monoclinic TiMnO4 (space group #13), point defect Mn_{Ti}^0, 24-atom cell, from the pure elements
functional: DFT (PBEsol)
remark: not the ground state
formation energy E_f: 4.25 eV

rhombohedral Ga6AlPAs6 (space group #160), point defect V_{Ga}^0 (site 3 of 6), 42-atom cell, from the pure elements
functional: r²SCAN+D3(BJ)
remark: doubtful: it includes the strain energy of another functional's geometry
formation energy E_f: 3.95 eV

TiMo5Pt2 (space group P-4m2), neutral Ti vacancy, 32-atom cell, from the pure elements
functional: DFT (PBEsol)
formation energy E_f: 3.44 eV

rhombohedral Na2AgTlF6 (space group #146), point defect Tl_{Ag}^0, 40-atom cell, from the pure elements
functional: DFT-LDA
remark: doubtful: it includes the strain energy of another functional's geometry
formation energy E_f: -1.91 eV

rhombohedral ordered In0.5Ga0.5As (space group #146), point defect As_{i}^0, 32-atom cell, from the pure elements
functional: SevenNet-l3i5 (machine-learned potential)
formation energy E_f: 1.59 eV

monoclinic SnMoSe4 (space group #8), point defect V_{Sn}^0, 36-atom cell, from the pure elements
functional: rVV10
formation energy E_f: 1.31 eV

monoclinic Y3RhPd2In2Sn (space group #8), point defect Y_{In}^0, 27-atom cell, from the pure elements
functional: r2SCAN meta-GGA
formation energy E_f: 0.54 eV

KGaSb4 (space group Pnma), neutral Sb vacancy (site 3 of 4), 48-atom cell, from the pure elements
functional: r²SCAN+D3(BJ)-ATM
formation energy E_f: 1.71 eV